DFT results

InAl3PAs3 (space group No. 25), at 8 GPa; DFT (PBEsol); lowest zone-centre optic mode frequency (negative when imaginary): 40.01 cm^-1
BaSrW2O8 (space group I-4); DD-r2SCANH; calculated minimum direct energy gap: 7.715 eV
Ni2Co3 (space group No. 166); MACE-MPA-0 (machine-learned potential); V/N: 11 Å3/atom
CsSrCO3F (space group P-6m2); HSE06+BSE; binding energy of the lowest zero-momentum exciton: 1.904 eV; n at 589 nm including e–h interaction: 1.690